Simulation summary

With DD-PBE0 on HSE06 geometries, we obtain for platinum incorporated on the gallium sublattice (Pt_Ga) in hexagonal GaN (charge +1, spin 1, about Cs symmetry, nucleus: Ga with 4 N at 1.93 to 1.96 Å, 3.18 Å from the atom with the most spin, mean of 2 alike) (remark: the ground state is unsure) a ⁶⁹Ga quadrupolar coupling constant CQ of 9.92 MHz and a spin density integrated over the atom's Voronoi cell of 0.009 electrons.